CCHCHO on Pt(111); rev-vdW-DF2 (remark: this method missed its lab check); formation energy referenced to gas-phase CH4, H2O and H2 3.64 eV
adsorbate-free Si(111) (2×2) surface with adatoms and rest atoms, Cl atom (in Cl3Zr; bonded to Zr; one of 3 alike) of reacted ZrCl4 (split into Cl3Zr (on Si) and Cl (on Si)), adsorbed at a surface density of 0.65 × 10¹⁴ per cm²; r²SCAN+rVV10 (remark: the real surface's full reconstruction is left out; other products may be lower); bond distance R(Cl–Zr) 2.34 Å; perpendicular height above the outermost heavy atom of the adsorbate-free substrate 3.3 Å
HCHO* → HCO* + H* on Ru(0001) with 1.9 chd per nm², 1.59 nm² cell, chd: 1,3-cyclohexadiene; r²SCAN+rVV10//rev-vdW-DF2 (remark: the same calculation in rev-vdW-DF2 missed its lab check on clean surfaces' barriers; any barrier to entering the layer is left out); transition-state energy referenced to the vapour-phase reactant -1.54 eV
SiH2Cl2* → SiHCl2* + H* on Cl-precovered, Si-terminated NiSi2(111) (8.7 Cl/nm²), in-plane cell area 1.15 nm²; r²SCAN+rVV10//rev-vdW-DF2 (remark: not checked against measurements; the surface itself rearranges; an adsorbed state may be short-lived); reaction energy E_rxn, non-interacting separate adsorbates 0.95 eV
α-In2Se3-type monolayer of AlGaSeTe2 with Te-Al-Se-Ga-Te stacking from the bottom, top-tetrahedral reversed form strained to the lattice of the bottom-tetrahedral polar form; DFT (PBEsol) (remark: not checked against measurements; the polar form is unstable); theoretical band gap 0.71 eV
gaseous GaEtCl, name: chloro(ethyl)gallium; G0W0@ωB97X-D3(BJ)//ωB97X-D3(BJ) (remark: not checked against measurements); ionisation energy of occupied level 1, counted from the highest, degenerate levels grouped 8.0 eV; ionisation energy of occupied level 2, counted from the highest, degenerate levels grouped 10.5 eV; ionisation energy of occupied level 3, counted from the highest, degenerate levels grouped 11.1 eV; ionisation energy of occupied level 4, counted from the highest, degenerate levels grouped 11.3 eV; ionisation energy of occupied level 5, counted from the highest, degenerate levels grouped 11.5 eV; ionisation energy of occupied level 6, counted from the highest, degenerate levels grouped 13.0 eV
post-reaction complex of the ligand exchange RhCl3 + In(CH3)3 → Rh(CH3)Cl2 + In(CH3)2Cl in the gas phase, calculated as a singlet; ωB97X-D3(BJ); Rh–Cl distance (bond broken in the reaction) 4.43 Å; Mayer bond order for the rhodium–chlorine bond that undergoes cleavage in the reaction 0.00; In–C distance (bond broken in the reaction) 3.10 Å; Mayer bond order for the indium–carbon bond that undergoes cleavage in the reaction 0.00; Rh–C distance (bond formed in the reaction) 2.00 Å; Rh-C Mayer bond order (bond formed by the reaction) 1.08
reaction Ni(EtCp)2* + H* → Ni(EtCp)* + EtCpH* on Ni/Si-terminated NiSi(010) (axes b < a < c), EtCpH: 1-ethylcyclopentadiene; harmonic transition-state theory on rev-vdW-DF2 (remark: this method missed its lab check on barriers; the path may rise further; only an estimate, as no saddle converged); log10 k_fwd (s⁻¹ per site, unit coverages) at 200 °C -0.9; log10 k_fwd (s⁻¹ per site, unit coverages) at 300 °C 1.7; log10 k_fwd (s⁻¹ per site, unit coverages) at 400 °C 3.5; log10 kb (s⁻¹ per site, unit coverages) at 300 °C -18.9
reaction CoCp(CO)2* → Co(cyclo[CCHCHCHCH])(CO)2* + H* on Si-terminated CoSi2(111) precovered with 8.1 Cl per nm², in-plane cell area 1.49 nm²; harmonic transition-state theory on optB88-vdW//rev-vdW-DF2 (remark: the same calculation in rev-vdW-DF2 missed its lab check on clean surfaces' barriers; the surface itself rearranges; the layer rearranges into a higher form than its reference, and a lower one may exist; may be too fast, as any rise to the separated fragments isn't counted); log₁₀ of the forward rate constant kf (s⁻¹) at 200 °C -13.8; log₁₀ of the forward rate constant kf (s⁻¹) at 300 °C -9.4; log₁₀ of the forward rate constant kf (s⁻¹) at 400 °C -6.3; base-10 logarithm of the reaction probability per incident gas molecule at 300 °C, if not blocked by the layer -20.9
O vacancy near the Al2O3/In-terminated InAs(001) interface, 0.4 Å into the amorphous Al2O3 from interface 1, the upper cation-terminated (001) face of InAs against Al2O3, total charge 0, reaction: the O vacancy + H2 → 2 H on its cations; r²SCAN + transition-state theory with a kT/h prefactor (remark: one path at one site in one model; the H2 is bound to the site; an end point may not be fully relaxed; may include a change elsewhere in the stack; not checked against measurements); log10 of the ZPE-corrected reverse rate constant in s⁻¹ at 125 °C 1.4; log10 of the ZPE-corrected reverse rate constant in s⁻¹ at 400 °C 6.3
atom of hydrogen bound to the silicon-terminated (10-12) face of NbSi2 already covered with 16.9 niobium atoms per square nanometer, in-plane cell area 1.53 nm²; rev-vdW-DF2 (remark: the surface itself rearranges; the layer rearranges into a lower form than its reference; an adsorbed state may be short-lived; the layer is metastable); d_min(H–Nb), adsorbate H to surface Nb 2.01 Å
reaction Zr(CH3O)(MeCp)(CH3)* → Zr(CH3O)(MeCp)* + CH3* on Al-terminated D023-ZrAl3(110); rev-vdW-DF2 (remark: this method missed its lab check); intrinsic activation energy of the surface step, from the adsorbed reactant 0.30 eV
CHf (space group No. 225), bound Cl–vacancy pair, with the vacancy on the C site,, Cl coordinated by 6 Hf; DFT (r2SCAN) (remark: rough, from a coarse k-mesh); defect relaxation volume 9.9 Å^3
pristine (001) facet of m-HfO2, surface Hf atom (bonded to 5 O, and to O of the adsorbate; 0.8 Å below the adsorbate-free surface's top heavy atom) beside adsorbed atomic O, adsorbed at a surface density of 0.95 × 10¹⁴ per cm²; r²SCAN ΔSCF on r²SCAN+rVV10 geometries (remark: its lab check passed, but had no case like this; the surface is metastable, as it has a lower form; its calibration, in a metal, may not carry over; less sure for a transition metal in a compound); EB(Hf 4f7/2) (adsorbate-free surface E_vac = 0, calibrated to one experimental line) 22.24 eV
C at the coincidence interface of Cu(111) with two sheets of 2H-MoS2, one impurity atom per 1.04 nm², near-coincidence match of 19:12 surface cells, in-plane rotation 6.6°, misfit accommodated by straining MoS2 -0.2% and -0.2%; r²SCAN+rVV10 (remark: not checked against measurements; an idealized interface, with no sites tried inside the MoS2; includes a transfer of charge that parted faces wouldn't have); ΔEFS of an interstitial solute, bulk Cu site to MoS2 fracture surface (negative if bound) 2.79 eV
isolated Sn adatom at the B-type step (triangular microfacet) on Pd(111); DFT (PBEsol) (remark: the program warned about an electronic state); ΔE(terrace → step foot) -0.875 eV
H/Ge(111) at a coverage of one H on every top-layer Ge atom, etch step (*Ge)SiHCl2 + HF(g) → *GeH + SiHCl2F(g) (HF breaking the last Si-Ge back bond), simulation cell of 1.25 nm²; r²SCAN+rVV10; ΔE_ZPE, adsorbed reactant to TS -0.11 eV; transition-state ZPVE relative to that of the separated reactants -0.06 eV; zero-point energy correction to the adsorption energy prior to reaction 0.05 eV; zero-point correction ΔE_ZPE to the energy of reaction from isolated reactants to isolated products 0.01 eV
hexagonal La2O3 (space group P-3m1), N on O's site next to Si on La's site, charge +2, on the O site with 4 La at 2.37 to 2.45 Å; DFT (r2SCAN); average Bader charge of 2 La atoms 3.3 Å from the defect center 2.10 e; net Bader charge of one lanthanum atom located 3.4 Å from the centre of the defect 2.08 e; net Bader charge of one oxygen atom located 3.5 Å from the centre of the defect -1.37 e; net Bader charge of one oxygen atom located 3.6 Å from the centre of the defect -1.38 e; net Bader charge of one oxygen atom located 3.7 Å from the centre of the defect -1.44 e; net Bader charge of one lanthanum atom located 3.8 Å from the centre of the defect 2.11 e
GaN(10-10), with one F on each top Ga and one H on each top N, after replacing 2.0 N per nm² by 3 F each, reaction N(surface) + 3/2 F2(g) → 3 F(surface) + 1/2 N2(g), 0.99 nm² cell; HSE06//r²SCAN+rVV10 (remark: not checked against measurements; a rebuilt layer, which a real surface needn't reach); average reaction energy from zero to this coverage -8.60 eV
h-BN (space group P63/mmc), Si on B's site next to a vacancy of B, at the measured lattice, charge -1, spin 1/2, about C1 symmetry, nucleus: B with 3 N at 1.39 to 1.47 Å, 3.89 Å from the atom with the most spin; hybrid DFT (HSE06); boron-11 quadrupole coupling constant (QCC) 3.44 MHz; asymmetry parameter of the electric-field-gradient (EFG) tensor 0.54; spin density integrated over the atom's Voronoi cell 0.011 electrons; s-projected spin magnetization within the atom's PAW sphere 0.003 electrons; p-projected spin magnetization within the atom's PAW sphere 0.005 electrons
α-quartz O2Si, point defect Pb_Si, charge -1, spin 1/2, about C1 symmetry, nucleus: Pb with 4 O at 2.10 to 2.18 Å, part of the defect and with the most spin; PBEsol on HSE06 geometries (remark: the isotropic part lacks core polarization); A_iso(²⁰⁷Pb) 29356 MHz; anisotropic ²⁰⁷Pb hyperfine constant b (A∥ = a + 2b) 48.9 MHz
amorphous In-Ga oxide (In:Ga = 1:1), Ga atom (with a share of the trapped electrons; neighbours O at 1.84, 1.94 and 2.02 Å; nearest metal In at 2.79 Å; 4.09 Å from the defect) at an O vacancy holding one H (charge -1; as H on metal; the missing O was bonded to 1 In and 2 Ga; nearest metals Ga at 1.7 Å, In at 2.0 Å, Ga at 3.0 Å, Ga at 3.5 Å and Ga at 3.5 Å); r²SCAN ΔSCF (remark: not checked against measurements; a learned potential made the glass; it may ionize in a larger cell; metals trap two of the electrons, and in HSE06 such forms are almost never as stable as charge +1; includes a lasting rearrangement of the glass; without the cell's charged background, about 0.2 eV higher per unit of positive charge); gallium 2p core-level binding energy minus its mean value in the film without defects -0.79 eV
rock-salt-structured CaO with Ca-site Zn substitution (2 in 16 f.u.), disorder modeled by one quasirandom supercell at zero stress; HSE06 on r²SCAN+rVV10 geometries (remark: not checked against measurements); formation energy from 0.875 CaO (rock salt) + 0.125 ZnO (wurtzite) 91.9 meV per formula unit
hafnon (HfO4Si), nearest-neighbor N_O–N_O pair, charge -1, spin 1/2, about C1 symmetry, nucleus: N with 1 Si at 1.65 Å and 2 Hf at 2.03 to 2.19 Å, part of the defect, 2.74 Å from the atom with the most spin; r²SCAN on HSE06 geometries (remark: this charge is never the stable one); ¹⁴N nuclear quadrupole coupling constant 1.39 MHz; spin density integrated over the atom's Voronoi cell 0.176 electrons
MoO2I2(a) → MoO2I(a) + I(a) on the Mo(321) surface with a preadsorbed silicon density of 5.4 atoms/nm², in-plane cell area 1.11 nm²; harmonic transition-state theory on rev-vdW-DF2 (remark: this method missed its lab check on clean surfaces' barriers; it may split as it lands; may be too fast, as any rise to the separated fragments isn't counted); log₁₀ of the forward rate constant kf (s⁻¹) at 200 °C 9.6; log₁₀ of the forward rate constant kf (s⁻¹) at 300 °C 10.1; log₁₀ of the forward rate constant kf (s⁻¹) at 400 °C 10.5
zircon-type O4SiZr, point defect La_Zr, charge -1, atom: Si with 4 O at 1.61 to 1.63 Å, 3.1 Å from the defect; PBEsol ΔSCF on r²SCAN geometries (remark: such values missed their lab check; the frozen core may make Si's shifts 10 to 20% too large); EB(Si 2p) − EB(Si 2p, perfect crystal) -0.43 eV
tetragonal SrTiO3 (space group I4/mcm), Mn on Ti's site, charge 0, spin 3/2, about C1 symmetry, nucleus: Mn with 6 O at 1.86 to 1.96 Å, part of the defect and with the most spin; hybrid DFT (HSE06) (remark: not checked against measurements; some of the distortion may be the host's own; its structure isn't quite that of the measured centre); ⁵⁵Mn quadrupole coupling constant CQ 1.08 MHz
clean GaAs(111)B-(2×2) surface, reaction Ga(C2H5)3(g) → Ga(C2H5)2* + C2H5* (dissociative adsorption) at two atoms of one trimer (bare As and bare As), A = 1.66 nm² per surface cell; r²SCAN+rVV10 (remark: this method missed its lab check on barriers); forward reaction barrier from the adsorbed state 1.32 eV; ETS − E(separated reactants) 0.52 eV; overall kinetic barrier (largest cumulative energy climb between any state and a later one) 1.32 eV
the gas-phase protolysis MoCl4 + H2O2 → Mo(OOH)Cl3 + HCl; ωB97M-V//ωB97X-D3(BJ); Eckart tunneling coefficient of the highest-lying transition state at 100 °C 1.5; Eckart tunneling coefficient of the highest-lying transition state at 200 °C 1.3; Eckart tunneling coefficient of the highest-lying transition state at 300 °C 1.2; Eckart tunneling coefficient of the highest-lying transition state at 400 °C 1.2
Ta_6 supported on β-Si3N4 (10-10) with 4.5 NH2 per nm² and 4.5 NH per nm², most stable structure located, not reacted with the substrate; r²SCAN+rVV10 (remark: this method missed its lab check; rests on an intact structure that is metastable against reacting with the surface); energy gain per atom on clustering of isolated adatoms (positive if clustering is favorable) 3.52 eV; formation energy per atom with respect to bulk metal 2.87 eV; Eb/n relative to isolated gas-phase atoms (positive = bound) 5.43 eV; ΔE of fission into supported clusters of size 4 and 2 6.10 eV; ΔE of fission into supported clusters of size 3 and 3 5.77 eV
CNb (space group No. 225), Ir_i migration; DFT (r2SCAN); Bader charge on Ir in the most stable configuration -1.17 e; μ(Ir) in the lowest-energy state 0 Bohr magnetons; defect-induced volume change upon relaxation, lowest-energy state 21.5 Å^3; minimum Ir-C distance in the ground state 2.07 Å; minimum Ir-Nb distance in the ground state 2.45 Å
bare Ni(111), ordered monolayer of the thiol C6H6S (R-SH → RS* + ½ H2, R = phenyl), 3.85 molecules per nm², 2 per cell; r²SCAN+rVV10 on rev-vdW-DF2 geometries (remark: not checked against measurements; uncertain by about 0.2 μB; a ring has leant over, and binds through its carbons); spin moment change Δms of the FM slab on coating -0.9 μB per molecule